Crystal	Method	Remark	Thermochemical threshold at 0 K [eV]
gas-phase dissociative ionization e⁻ + SnMeEt → SnEt⁺ + CH3 + 2 e⁻	PBE0-D3(BJ)//ωB97X-D3(BJ)	not checked against measurements	9.01
the gas-phase dissociative ionization e⁻ + GaMe2(GeH3) → GaMe(GeH3) + CH3⁺ + 2 e⁻	B2GP-PLYP-D3(BJ)//ωB97X-D3(BJ)	not checked against measurements	12.86
dissociative (e,2e) ionization of gas-phase ReO3(OH) to OH⁺ and neutral ReO3	r2SCAN-D4//ωB97X-D3(BJ)	not checked against measurements	17.71
the gas-phase dissociative ionization e⁻ + GaMeCl2 → GaCl2 + CH3⁺ + 2 e⁻	r2SCAN-D4//ωB97X-D3(BJ)	not checked against measurements	13.12
gas-phase dissociative electron attachment e⁻ + GaMe2(OiPr) → GaMe2⁻ + OiPr	r2SCAN-D4//ωB97X-D3(BJ)	not checked against measurements	3.05
the gas-phase dissociative ionization e⁻ + RuCl2(CO)2 → RuCl(CO)2 + Cl⁺ + 2 e⁻	r2SCAN-D4//ωB97X-D3(BJ)	not checked against measurements	16.01
the gas-phase dissociative electron attachment e⁻ + SeMeCl → SeMe⁻ + Cl	ωB97M-V//ωB97X-D3(BJ)	not checked against measurements	0.96
gas-phase dissociative electron attachment e⁻ + AlMe2(NCO) → AlMe2⁻ + NCO	PBE0-D3(BJ)//ωB97X-D3(BJ)	not checked against measurements	4.55